DFT results

Compound; Symmetry; Theory; Remark; Result
Ba3Bi2 intermetallic; P-3m1, #164; r²SCAN+rVV10; -; "shear modulus 12.4 GPa; Young's modulus 32.2 GPa; Poisson coefficient 0.30; ρ_calc 6.00 g/cm³; bulk modulus 26.2 GPa; universal elastic anisotropy (A_U) 0.37"
AuIn4 intermetallic; Ccce, #68; r2SCAN meta-GGA; -; "gold 5d occupation number per atom 9.5; E_F-referenced center of mass of the occupied Au 5d partial DOS -5.26 eV; indium 5s occupation number per atom 1.3; E_F-referenced center of mass of the occupied In 5s partial DOS -4.95 eV; indium 5p occupation number per atom 1.8; E_F-referenced center of mass of the occupied In 5p partial DOS -3.37 eV"
GaAl2 intermetallic; Pnma, #62; r2SCAN meta-GGA; -; atomic volume 16.3 A^3/atom
potassium lithium plutonium oxide K3LiPu2O9; P-3m1, #164; r²SCAN shifted to the HSE06 gap; -; "n(0) 2.24; electronic part of the relative permittivity (ε_el) 5.00; n(589 nm) 2.42; long-wavelength birefringence 0.035; optical anisotropy Δn (589 nm) 0.059; absorption threshold for vertical transitions at α = 1 μm⁻¹ 2.73 eV"
V3W(PO4)6; P1, #1; r²SCAN+U; -; formation energy -2.43 eV/atom
K2LiZnBr5; Cmc21; r²SCAN+rVV10; -; formation energy -1.61 eV/atom
HfZrCu6 intermetallic; R-3, #148; r2SCAN meta-GGA; -; "average net Bader charge per Hf atom 1.55 e; average net Bader charge per Zr atom 1.54 e; average net Bader charge per Cu atom -0.52 e"
rubidium rhodium oxide Rb3RhO3; Cmcm, #63; r2SCAN meta-GGA; -; calculated lowest direct bandgap 1.17 eV
Ca3TeSe2; Immm, #71; r²SCAN+rVV10; -; "average net Bader charge per Ca atom 1.49 e; average net Bader charge per Te atom -1.45 e; average net Bader charge per Se atom -1.51 e"
ScPdGa2 intermetallic; Cmcm, #63; r2SCAN meta-GGA; -; "shear modulus 55.1 GPa; Young's modulus 143 GPa; Poisson coefficient 0.30; ρ_calc 7.19 g/cm³; bulk modulus 118 GPa; universal elastic anisotropy (A_U) 0.62"
chromium iron rhodium nitride Cr2FeRhN; Pmm2, #25; r2SCAN meta-GGA; metallic, and in good metals electrons carry most of the heat; "Pugh's ductility index (B/G) 1.78; v_l 6.18 km s⁻¹; S-wave velocity V_S 3.50 km s⁻¹; average acoustic velocity 3.89 km s⁻¹; Debye temp. 509 K; minimum lattice thermal conductivity 1.4 W/(m K)"
magnesium platinum silicide Mg8PtSi2; C2/m, #12; r2SCAN meta-GGA; -; "abs. cross section per particle volume (small sphere in water, 400–700 nm) 9.8 μm²/μm³; abs. cross section per particle volume (small sphere in water, 700–1350 nm) 3.9 μm²/μm³"